Simulation summary

crystal  symmetry  system  functional  average electron effective mass (G0W0) [m_0]
ottemannite tin sesquisulfide  -  -  G0W0 from r2SCAN, with spin-orbit coupling where it matters, averaged at 300 K, over all directions  0.494
CdZn3O4  P3m1, trigonal  start: HSE06, carriers: electrons  G0W0 from HSE06, with spin-orbit coupling where it matters, averaged at 300 K, over all directions  0.22
chalcopyrite AGSe  I-42d, tetragonal  -  G0W0 from r2SCAN, with spin-orbit coupling where it matters, averaged at 300 K, over all directions  0.121
Sr2Ti3O8  C2/m, monoclinic  start: r²SCAN, carriers: electrons  G0W0 from r2SCAN, with spin-orbit coupling where it matters, averaged at 300 K, over all directions  0.80
Ag2InGaSe4  I-4, tetragonal  -  G0W0 from r2SCAN, with spin-orbit coupling where it matters, averaged at 300 K, over all directions  0.111
BaSrZr2O6  Cmmm  -  G0W0 from r2SCAN, with spin-orbit coupling where it matters, averaged at 300 K, over all directions  0.539
Cd5SeS4  R3m, rhombohedral  -  G0W0 from r2SCAN, with spin-orbit coupling where it matters, averaged at 300 K, over all directions  0.165
BiTaO4  Pnna  -  G0W0 from r2SCAN, with spin-orbit coupling where it matters, averaged at 300 K, over all directions  1.48
BaIn4Te7  Pmn2_1, orthorhombic  -  G0W0 from r2SCAN, with spin-orbit coupling where it matters, averaged at 300 K, over all directions  0.404
HfTeO5  C2/c, monoclinic  start: r²SCAN, carriers: electrons  G0W0 from r2SCAN, with spin-orbit coupling where it matters, averaged at 300 K, over all directions  0.56
chalcopyrite silver aluminium selenide  -  -  G0W0 from r2SCAN, with spin-orbit coupling where it matters, averaged at 300 K, over all directions  0.167
Ag2CdGeSe4  Pna21  -  G0W0 from r2SCAN, with spin-orbit coupling where it matters, averaged at 300 K, over all directions  0.115
Ba4Zr3TiO12  P4/mmm, tetragonal  -  G0W0 from r2SCAN, with spin-orbit coupling where it matters, averaged at 300 K, over all directions  0.855
BaY2O4  Pnma  start: r²SCAN, carriers: electrons  G0W0 from r2SCAN, with spin-orbit coupling where it matters, averaged at 300 K, over all directions  0.65
Mg5SeS4  I4/mmm, tetragonal  -  G0W0 from r2SCAN, with spin-orbit coupling where it matters, averaged at 300 K, over all directions  0.348
BaZnBe2O4  P-62c  -  G0W0 from r2SCAN, with spin-orbit coupling where it matters, averaged at 300 K, over all directions  0.647
Sc2TiO5  Cmcm  -  G0W0 from r2SCAN, with spin-orbit coupling where it matters, averaged at 300 K, over all directions  4.67
GeNb2O6  C2/c, monoclinic  -  G0W0 from r2SCAN, with spin-orbit coupling where it matters, averaged at 300 K, over all directions  1.66
Ag2InGaS4  I-4  -  G0W0 from r2SCAN, with spin-orbit coupling where it matters, averaged at 300 K, over all directions  0.179
Ag2HgSiTeS3  Cm  -  G0W0 from r2SCAN, with spin-orbit coupling where it matters, averaged at 300 K, over all directions  0.212
ZnAl2GeN4  I-42m, tetragonal  -  G0W0 from r2SCAN, with spin-orbit coupling where it matters, averaged at 300 K, over all directions  0.282
Ca10InNb5O24  P-1  start: r²SCAN, carriers: electrons  G0W0 from r2SCAN, with spin-orbit coupling where it matters, averaged at 300 K, over all directions  1.41